Relaxed structures from a DFT study of interstitial O near the interface of amorphous HfO2 on amorphous InGa3Zn2O8

They can include metastable forms and reference structures, such as a clean host or a free molecule. Learned potentials proposed many of the starting structures, and made any amorphous part.

A periodic cell (Ga60Hf80In20O321Zn40), relaxed in HSE06:
521
Lattice="11 11 0 -11 11 0 0 0 25.96" pbc="T T T"
O -4.752 8.418 0.016
O 6.292 8.371 0.011
Ga 0.842 4.838 0.15
Ga 0.858 15.864 0.2
O 0.624 1.337 0.389
O 0.636 12.347 0.396
Ga -9.199 9.359 0.57
Ga 1.79 9.351 0.558
O 4.518 5.743 0.724
O -6.714 10.993 0.673
O 4.279 10.988 0.663
O 4.481 16.755 0.742
O 0.459 8.098 0.847
O 0.555 19.027 0.805
O -0.731 5.836 0.916
O -7.563 8.464 0.933
O 3.432 8.457 0.896
Zn -6.237 12.89 0.998
Zn 4.747 12.897 0.99
O -0.755 16.844 0.971
In -1.259 2.443 1.093
In -1.253 13.428 1.115
O -3.275 9.944 1.299
O 7.672 9.992 1.307
O 1.818 5.506 1.632
O -3.828 5.85 1.686
Zn -3.705 11.829 1.693
Zn 7.266 11.878 1.696
O 1.811 16.505 1.693
O -3.82 16.854 1.72
Zn -3.93 7.964 1.769
Zn 7.068 7.967 1.796
In -1.209 9.787 1.82
In 9.746 9.839 1.848
O -9.999 10.358 1.948
O 1.048 10.37 1.949
Ga -6.507 9.768 2.095
Ga 4.485 9.777 2.095
Ga -9.611 12.287 2.137
Ga 1.401 12.286 2.147
O -4.783 13.606 2.15
O 6.206 13.629 2.135
Zn -5.289 15.565 2.102
Zn 5.686 15.592 2.066
Ga 0.504 6.763 2.243
O -7.862 13.027 2.182
O 3.148 13.024 2.194
Ga 0.495 17.774 2.277
O -1.977 18.818 2.334
O 0.576 3.024 2.389
In 3.461 6.758 2.433
O -1.996 7.76 2.352
O 0.586 14.018 2.41
O -2.107 3.735 2.535
Ga -2.119 5.624 2.526
O -1.65 11.839 2.477
O 9.327 11.877 2.477
Ga -2.107 16.59 2.537
In 3.447 17.77 2.469
O -2.104 14.709 2.564
Zn 2.602 3.846 2.684
Zn 2.614 14.84 2.711
O -5.788 8.073 2.869
O 5.205 8.077 2.853
O -5.227 11.038 2.977
O 5.752 11.06 2.988
O 1.721 7.837 3.123
O 1.695 18.855 3.159
O 4.213 4.911 3.359
O 4.22 15.91 3.375
O -0.414 5.792 3.53
O -7.677 10.175 3.462
O 3.334 10.156 3.482
Zn -3.448 13.841 3.631
Zn 7.539 13.895 3.608
O -0.417 16.785 3.56
Ga 1.504 9.638 3.728
Ga -9.508 9.662 3.732
Zn -6.958 12.009 3.699
Zn 4.036 12.003 3.717
Ga 0.147 4.068 3.88
Ga 0.159 15.064 3.9
O -0.701 9.621 3.966
O -0.732 20.656 3.993
O 1.169 11.742 4.086
O -9.844 11.753 4.077
O -2.819 6.038 4.298
O -2.822 17.062 4.285
O 1.882 4.282 4.549
In -1.954 7.945 4.492
Ga -4.253 10.64 4.459
Ga 6.729 10.649 4.464
In -0.913 11.774 4.501
In 10.07 11.8 4.511
In -1.968 18.966 4.49
O 1.89 15.272 4.579
Ga -5.554 7.871 4.713
Ga 5.42 7.873 4.706
O -3.904 8.878 4.684
O 7.073 8.883 4.667
O 3.468 6.898 4.881
O -2.977 11.957 4.935
O 8.009 11.956 4.944
O 3.462 17.897 4.877
O -0.769 2.969 5.031
O -0.751 13.948 5.041
Ga 3.447 5.053 5.15
O -4.406 14.577 5.08
O 6.6 14.563 5.097
Ga 3.454 16.055 5.165
O -7.319 12.956 5.274
O 3.676 12.956 5.289
Ga -3.783 16.198 5.544
Ga -3.786 5.188 5.56
O 1.6 9.279 5.581
O 1.603 20.306 5.585
O -5.107 6.432 5.721
O 5.897 6.44 5.71
O -5.133 11.232 5.959
O 5.852 11.228 5.974
In -9.097 12.24 6.016
In 1.896 12.24 6.023
Ga 2.753 8.014 6.133
Ga 2.754 19.028 6.117
Zn -5.935 13.906 6.161
Zn 5.059 13.906 6.174
O -6.43 8.687 6.326
O 4.562 8.688 6.336
O -1.277 7.891 6.45
O -1.278 18.898 6.444
O -0.205 0.328 6.56
O -0.201 11.31 6.556
Zn 0.009 9.306 6.691
Zn 0.004 20.32 6.686
Ga -0.557 3.402 6.799
O 4.066 4.528 6.821
Ga -3.558 12.086 6.758
Ga 7.423 12.096 6.758
Ga -0.552 14.391 6.806
O 4.069 15.531 6.839
Ga -6.257 10.371 7.096
Ga 4.728 10.37 7.114
O 1.052 2.643 7.297
O -0.463 5.144 7.295
O -3.057 5.184 7.277
O 1.042 13.618 7.33
O -0.45 16.138 7.282
O -3.046 16.181 7.258
Zn -5.339 7.232 7.419
Zn 5.653 7.234 7.407
O -7.968 10.995 7.373
O 3.015 10.996 7.386
O -1.919 2.336 7.568
Ga -1.881 6.61 7.622
O -4.678 13.316 7.559
O -1.912 13.319 7.571
O 6.312 13.32 7.575
Ga -1.869 17.604 7.607
O 2.041 7.418 7.713
O 2.058 18.421 7.701
O -2.694 10.754 7.78
O 8.289 10.76 7.774
O -3.595 7.645 8.232
O 7.398 7.641 8.223
Ga -1.091 11.642 8.192
Ga 9.887 11.658 8.182
Zn 0.923 5.885 8.289
Zn 0.935 16.892 8.267
O -5.214 10.391 8.586
O 5.77 10.389 8.61
In -3.316 3.608 8.683
O 0.406 9.797 8.666
In -3.309 14.602 8.666
O 0.427 20.791 8.652
Ga 4.216 4.671 8.757
Ga 7.447 9.409 8.847
Ga 4.206 15.671 8.774
O -6.449 6.664 8.894
O 4.544 6.65 8.877
Ga -3.555 9.412 8.852
Ga -8.789 10.337 8.89
Ga 2.196 10.331 8.902
Zn 1.786 2.673 9.002
Zn 1.788 13.644 9.026
O -7.22 13.882 9.143
O -0.805 6.893 9.216
Zn -5.514 12.524 9.168
Zn 5.463 12.549 9.189
O 3.775 13.875 9.161
O -0.797 17.888 9.197
Ga 2.857 18.392 9.44
Ga 2.85 7.381 9.451
O -4.979 15.636 9.541
O 2.37 5.464 9.605
O -7.541 9.18 9.595
O 3.456 9.168 9.566
O 6.01 15.642 9.563
O 2.385 16.452 9.582
O -9.035 11.793 9.938
Ga -0.277 8.68 10.016
O 1.959 11.766 9.981
O -1.089 11.986 10.023
O 9.884 11.988 10.008
Ga -0.264 19.685 10
O -2.052 9.319 10.126
O 8.953 9.306 10.104
O -3.813 13.051 10.083
O 7.17 13.066 10.099
In -4.686 6.643 10.204
In 6.335 6.638 10.168
O -2.128 15.158 10.425
O -2.142 4.164 10.454
O -4.576 8.839 10.482
O 6.427 8.83 10.475
O 1.34 7.828 10.61
Ga 4.864 9.889 10.65
O 1.346 18.799 10.585
O 1.099 3.161 10.723
Ga -1.45 5.87 10.685
Ga -6.139 9.884 10.697
Ga -1.441 16.864 10.666
O -6.161 11.702 10.755
O 4.824 11.707 10.774
O 1.142 14.145 10.765
Ga -2.681 11.939 11.009
Ga 8.306 11.95 11.016
Zn 0.48 11.43 11.127
Zn -10.517 11.472 11.078
O -2.859 6.862 11.173
In -7.674 12.992 11.185
In 3.314 13.001 11.22
O -2.849 17.853 11.161
Ga 1.827 4.785 11.409
Ga 1.854 15.816 11.391
Zn -3.735 14.477 11.553
Zn 7.23 14.484 11.575
O 3.522 4.007 11.698
O -0.03 5.342 11.702
Ga -3.048 8.81 11.679
Ga 7.96 8.812 11.662
O 3.539 15.025 11.709
O -0.02 16.319 11.676
O 5.079 6.656 11.829
O 0.124 20.6 11.794
O -5.915 6.69 11.882
O 0.088 9.588 11.86
In -0.723 3.167 12.04
In -0.698 14.145 12.03
O -3.291 10.69 12.208
O 7.726 10.681 12.2
O -6.457 9.402 12.418
O 4.495 9.364 12.355
Ga 4.723 5.05 12.51
Ga 1.135 8.025 12.502
O -2.61 13.106 12.489
O 8.35 13.107 12.51
Ga 1.154 19.035 12.476
Ga 4.708 16.082 12.556
O -0.007 1.316 12.749
O 2.11 6.319 12.844
O 0.003 12.28 12.812
O 2.108 17.313 12.807
O -8.166 11.941 12.891
O 2.839 11.961 12.948
O -4.773 15.114 12.953
O 6.222 15.145 12.986
Zn 5.677 8.047 13.123
Zn -5.298 8.075 13.205
O 1.26 3.711 13.314
O 7.575 8.238 13.343
O 1.265 14.708 13.343
O -0.395 7.397 13.437
O -3.39 8.249 13.371
O -0.408 18.416 13.387
Zn -0.559 21.432 13.396
Zn -0.587 10.411 13.478
Zn -7.583 10.214 13.649
Zn 3.463 10.219 13.623
O -1.306 4.208 13.825
O -1.291 15.216 13.793
Hf 0.262 16.532 13.85
Hf 0.255 5.502 13.891
O 2.114 19.62 14.033
Hf 1.573 1.9 14.081
O 2.109 8.616 14.068
Hf -3.563 11.782 14.089
Hf 7.473 11.803 14.109
Hf 1.556 12.931 14.107
O 4.32 5.249 14.362
O 4.319 16.281 14.402
Zn -2.065 7.456 14.53
Zn -2.09 18.487 14.495
Hf 3.162 6.903 14.707
O -2.042 10.671 14.737
O 9.016 10.67 14.676
O -5.233 13.021 14.693
O 5.758 13.042 14.729
Hf 3.184 17.979 14.735
O 4.912 7.941 14.914
O -10.318 10.884 14.892
O -6.065 7.964 14.991
Hf -5.239 15.013 15.017
Hf 5.765 15.038 15.048
O 0.574 10.815 15.068
O -4.836 10.609 15.283
O 6.158 10.624 15.283
O -2.505 13.125 15.325
O 8.507 13.104 15.346
O 1.687 16.662 15.333
O 1.677 5.648 15.39
O 3.362 10.551 15.534
O -7.942 13.436 15.453
O 3.016 13.416 15.518
O -3.635 5.028 15.64
O -0.894 5.915 15.65
O -7.686 10.598 15.558
O -3.65 16.055 15.557
O -0.907 16.948 15.612
O 0.403 2.248 15.723
Hf -1.818 4.032 15.844
O 0.387 13.211 15.762
Hf -1.849 15.082 15.783
O 7.943 7.971 16.139
Hf -1.045 11.841 16.116
Hf 10.057 11.796 16.071
Hf -6.359 11.992 16.101
Hf 4.617 12.004 16.103
O -2.998 7.872 16.169
Hf 1.601 9.455 16.161
Hf 6.101 8.811 16.346
Hf -9.461 9.584 16.268
Hf -4.782 8.835 16.446
O 2.731 7.68 16.601
O 2.676 18.694 16.615
O 0.028 8.104 16.725
O 0.027 19.057 16.678
O -5.537 14.939 17.017
O 5.401 14.946 17.039
Hf 0.75 17.164 17.045
Hf 1.881 3.03 17.11
O -0.012 4.096 17.096
Hf 0.688 6.182 17.108
O -0.029 15.125 17.067
Hf 1.819 13.977 17.159
O -0.027 21.531 17.362
O 5.48 7.123 17.486
O -5.476 7.151 17.545
O -0.846 10.384 17.52
O 8.696 10.268 17.574
O -5.004 12.19 17.609
O 5.876 12.189 17.66
O -2.549 15.28 17.692
Hf -1.713 19.302 17.69
O -2.527 4.197 17.752
Hf -4.116 5.583 17.813
Hf -1.823 8.477 17.76
O -7.422 12.897 17.836
Hf -4.169 16.589 17.789
O -1.389 1.735 17.864
O -3.439 9.691 17.895
O 7.387 9.794 17.903
O 2.204 10.114 17.883
O -1.485 12.845 17.88
O 3.461 12.896 17.923
O 2.208 4.847 18.018
O 5.03 9.603 17.981
O -5.94 9.662 17.98
O -8.549 10.012 17.959
O 2.177 15.829 18.015
Hf -7.298 8.121 18.441
Hf 3.693 8.043 18.455
O 1.203 1.875 18.559
O 1.011 12.77 18.566
O -2.73 6.801 18.689
O -2.75 17.848 18.666
Hf -5.682 13.819 18.8
Hf 5.227 13.86 18.801
Hf -0.893 3.533 18.921
O -0.223 5.715 18.943
Hf -0.96 14.664 18.884
O -0.268 16.849 18.872
O 1.664 7.486 19.004
O 1.671 18.558 19.017
Hf -4.559 10.912 19.203
Hf 10.049 11.217 19.161
Hf 6.325 11.011 19.348
Hf -0.911 11.449 19.252
Hf 2.624 11.502 19.337
Hf -8.281 11.551 19.288
O -4.92 15.761 19.412
O 6.122 15.718 19.452
O -0.839 19.661 19.479
O -0.859 8.374 19.568
O 3.853 6.434 19.68
O 3.824 17.429 19.658
O -4.051 13.096 19.811
O 6.848 13.081 19.816
Hf 1.771 5.578 19.939
Hf 1.771 16.67 19.914
O -6.336 11.932 19.966
O 4.561 11.939 20.04
O 3.255 9.399 20.097
O 0.776 10.745 20.15
O -10.168 10.813 20.145
O -2.602 10.795 20.117
O 8.282 10.801 20.138
O -7.695 9.379 20.165
O -2.154 15.548 20.248
O -2.086 4.426 20.315
O 0.683 14.956 20.308
O -1.036 1.899 20.367
O 0.738 3.847 20.36
O -6.778 14.426 20.436
Hf -1.535 6.444 20.453
Hf 0.957 8.739 20.526
O -1.155 13.112 20.469
O 4.172 14.457 20.45
Hf -1.54 17.486 20.465
Hf 1.028 19.821 20.538
O -4.826 9.75 20.93
O 6.11 9.769 21.012
O 2.293 12.652 21.144
Hf 4.748 5.31 21.18
O -8.572 12.565 21.151
Hf 4.693 16.346 21.197
O 0.39 17.848 21.248
O 0.405 6.751 21.291
O -2.916 7.671 21.337
Hf -3.364 14.249 21.302
Hf 7.499 14.314 21.266
O -2.932 18.698 21.301
Hf 0.59 2.161 21.482
Hf 0.514 13.375 21.569
O 2.621 16.622 21.745
O 2.67 5.58 21.753
Hf -2.874 9.62 21.799
Hf 8.106 9.639 21.817
Hf 4.342 9.041 21.884
Hf -6.588 9.069 21.89
O -0.698 9.464 21.942
O -0.732 20.511 21.924
O -4.415 4.94 22.003
O -5.724 7.19 22.015
O 5.297 7.18 22.016
Hf -6.754 13.008 22.011
Hf 4.143 13.025 22.025
O -4.35 15.905 21.969
O 2.275 8.417 22.153
O 2.266 19.467 22.203
O -1.857 16.718 22.447
O -1.904 5.705 22.52
O 4.152 10.967 22.531
O -4.737 13.15 22.519
O 6.154 13.165 22.514
O -6.703 10.981 22.555
O -2.362 2.776 22.859
O -6.741 14.963 22.904
O 4.18 14.992 22.912
Hf -3.767 17.677 22.931
Hf -3.784 6.705 22.963
O -2.279 13.845 22.966
O 0.459 3.377 23.092
Hf 1.627 6.747 23.079
Hf 1.609 17.788 23.09
O 0.458 0.884 23.229
O 0.403 11.973 23.248
O 0.466 14.535 23.164
O -3.877 8.75 23.444
O 7.226 8.685 23.505
O -2.315 10.736 23.483
O 8.664 10.748 23.514
Hf -0.314 10.154 23.746
Hf -1.314 4.275 23.776
Hf -0.356 21.142 23.75
Hf -1.376 15.432 23.923
O 0.352 8.197 23.98
O -6.744 8.931 24.037
O 4.276 8.93 24.024
O -7.825 12.708 24.029
O 3.143 12.724 24.045
O 0.272 19.199 23.967
O 3.1 6.354 24.414
Hf -3.89 13.208 24.431
Hf 7.07 13.222 24.391
O 3.081 17.375 24.41
O 0.279 5.764 24.47
O -5.232 5.976 24.482
O 5.791 5.967 24.456
O 0.301 16.812 24.546
Hf -7.064 10.863 24.579
Hf 3.9 10.866 24.564
Hf 1.274 2.152 24.659
O -4.903 11.318 24.729
O 6.062 11.315 24.681
Hf 1.246 13.207 24.684
O -2.5 17.508 24.709
Hf 4.134 4.478 24.782
O -2.608 6.773 24.766
Hf 4.121 15.503 24.795
O -2.974 3.974 24.957
O -9.07 10.303 24.983
O 1.905 10.289 24.96
Hf -3.494 9.93 25.128
O -2.997 14.936 25.081
Hf 7.478 9.956 25.151
O 2.31 3.819 25.441
Hf -0.819 7.347 25.372
Hf -6.388 7.466 25.374
Hf 4.631 7.453 25.355
O -5.59 14.007 25.413
O 5.407 14.023 25.404
Hf -0.833 18.369 25.428
O -0.343 3.477 25.5
O -1.382 9.427 25.489
O 2.318 14.838 25.492
O -1.415 20.411 25.539
O -0.343 14.513 25.554
Zn -3.758 5.51 25.779
Zn -3.821 16.498 25.816
O -2.767 12.312 25.903
O 8.191 12.345 25.885
